HSE06//r2SCAN+rVV10 run on O adsorbed at 7.2 per nm² on H-terminated Ge(111) (one H on each top Ge), reaction H2O(g) → O(surface) + H2(g), surface area of 1.25 nm² per cell (remark: r2SCAN+rVV10 missed its lab check on metals) finished: cumulative average reaction energy up to this coverage, starting from zero = 0.12 eV
r2SCAN+rVV10 run on W(100) slab, initially bare, with F surface coverage of 2.5 atoms per square nanometre, reaction F(g) → F(surface), surface area of 0.80 nm² per cell (remark: this method missed its lab check; r2SCAN+rVV10's magnetism here may be an artefact) finished: cumulative average reaction energy up to this coverage, starting from zero = -5.64 eV